DFT results

| Crystal | Symmetry | Case | Method | Remark | Result | lab value |
|---|---|---|---|---|---|---|
| strontium zirconium lead oxide (Sr₂ZrPbO₆) | P2₁/c, no. 14 | - | SevenNet-0 (machine-learned potential) | - | transverse speed of sound in a polycrystal 3.100 km/s; elastic Debye temperature 419.3 K | - |
| Be2Zn2Te3Se | Pm | - | DFT-PBEsol | - | static permittivity 9.8 | - |
| ordered Cs₀.₅Na₀.₅MgAs | P4mm, no. 99 | - | MN15 | - | theoretical band gap 2.28 eV | - |
| MgNiO2 | I41/amd | +2% biaxial strain in the (001) plane, other dimensions held | DFT-HSE06 | not the ground state | theoretical band gap 3.61 eV | - |
| sodium lanthanum indium chloride (NaLaIn₂Cl₆) | R3, no. 146 | - | LAK | doubtful | mean electron mass 1.22 electron masses | - |
| L12 Pd₃Sn | - | - | DFT-PBEsol | - | lattice constant a 3.974 Å; density 11.59 g/cm³; mean distance to the nearest neighbour 2.810 Å; mean distance from Pd to its 12 nearest neighbours 2.810 Å | a = 3.976 Å (L1_2) |
| TaSiP₂ | Amm2, no. 38 | - | BEEF-vdW | - | density of states within about 0.2 eV of the Fermi level 0.416 states/eV per atom; mean Fermi velocity 4.207 10⁵ m/s | - |
| magnesium vanadium iodide (MgVI₄) | P2/m, no. 10 | - | PET-OMat-S+D3(BJ) (machine-learned potential) | - | volume 31.8 Å³ per atom | - |
| InSbF₆ | C2/m, no. 12 | applied [100]–[010] shear of +2.25% | DFT-PBEsol | without LO-TO splitting | top optical phonon 537 cm⁻¹ | - |
| Hf₂TeSe₄S₂ | C2, no. 5 | - | r²SCAN+rVV10 | - | volume 25.4 Å³ per atom | - |
| Cs₂Al₂P₂S | C2/m, no. 12 | (001) in-plane biaxial strain of +1% | PET-OMat-S (machine-learned potential) | without LO-TO splitting | top optical phonon 410 cm⁻¹ | - |
| Sc3C2 | R-3c | - | DFT-r2SCAN | - | volume 15.2 Å³ per atom | - |
| TeSe3O12 | P2 | - | DFT-r2SCAN | - | hole mass (harmonic mean over directions) 2.185 m_e; highest zone-centre vibration of the computed cell 780.3 cm⁻¹; energy of mixing from TeO3 and SeO3 in the Pnna structure 9.475 meV/atom | - |
| ordered InP₀.₈As₀.₂ | Imm2, no. 44 | - | DFT-r2SCAN | - | lattice constant a 4.206 Å; lattice constant b 21.03 Å; lattice constant c 5.943 Å; density 4.883 g/cm³; mean distance to the nearest neighbour 2.565 Å | - |
| YSn | Cmcm | - | DFT-r2SCAN | - | density 6.259 g/cm³; mean distance to the nearest neighbour 3.063 Å; lattice constant a 4.500 Å; lattice constant b 11.42 Å; lattice constant c 4.286 Å; mean distance from the Sn site to its 2 nearest neighbours 3.018 Å | - |
| post-perovskite CaPtO₃ | - | - | PET-OMAD-S (machine-learned potential) | without LO-TO splitting | top optical phonon 648 cm⁻¹ | - |
| LaTi₂Zn intermetallic | P4/mmm, no. 123 | - | r²SCAN+D3(BJ)-ATM | - | mean Fermi velocity 2.848 10⁵ m/s | - |
| ordered Si₀.₅Sn₀.₅ | Pmma, no. 51 | - | DFT-r2SCAN | - | lattice constant a 4.182 Å; lattice constant b 4.257 Å; lattice constant c 6.056 Å; density 4.522 g/cm³; mean distance to the nearest neighbour 2.521 Å; shortest distance from Si to its first shell of neighbours 2.441 Å | - |
| In2CoNiSb2 | R3m | +1% biaxial strain in the (10-10) plane | DFT-r2SCAN | - | volume 19.8 Å³ per atom | - |
| Rb2Li2SnO4 | C2/m | - | DFT-HSE06 | - | theoretical band gap 4.30 eV | - |
| Ru2Rh4In5Ga | I4mm | +3% uniaxial strain along [110], other dimensions held | SCAN+rVV10 | - | density of states within about 0.4 eV of the Fermi level 0.400 states/eV per atom | - |
| ScIn4N5 | I-4m2 | - | DFT-PBEsol | doubtful: the gap is so narrow that the bands may be inverted | mean electron mass 0.07 electron masses | - |
| tungsten molybdenum carbide (W₄MoC₄) | I4/m, no. 87 | - | DFT-PBEsol | - | elastic constant C33 664.9 GPa; elastic constant C44 158.0 GPa; Poisson's ratio (Hill average) 0.266; longitudinal speed of sound in a polycrystal 6.047 km/s; transverse speed of sound in a polycrystal 3.416 km/s; elastic Debye temperature 510.3 K | - |
| RuCu3 | Cmmm | - | BEEF-vdW | doubtful | mean Fermi velocity 5.336 10⁵ m/s | - |